Calculated properties

With derived from AMSET without the carriers' screening of phonons (r2SCAN's bands fitted to HSE06's, with spin-orbit coupling), and from the phonons' Boltzmann equation (r2SCAN+rVV10), we obtain for ordered ZnSe$_{0.75}$S$_{0.25}$ (I$\bar{4}$2m) (temperature: 300) a maximum n-type thermoelectric figure of merit at 300 K using the computed κ$_{L}$ of 0.005.